DFT results

When Mo2W2Si7Ge (I4mm) (at 3 GPa) is calculated with r²SCAN, the density of electronic states g(E) within roughly 0.4 eV on either side of the Fermi level is 0.103 states/eV per atom. When MoW2ZrSi8 (Pmmm) is calculated with r²SCAN+D3(BJ), the density of electronic states g(E) within roughly 0.4 eV on either side of the Fermi level is 0.206 states/eV per atom. We ran AM05 on BiCo4In4Sb3 (P-43m) and found that its density of electronic states g(E) within roughly 0.4 eV on either side of the Fermi level is 0.741 states/eV per atom. When Mo2V3 (Fmmm) is calculated with vdW-DF-cx, the density of electronic states g(E) within roughly 0.4 eV on either side of the Fermi level is 1.066 states/eV per atom.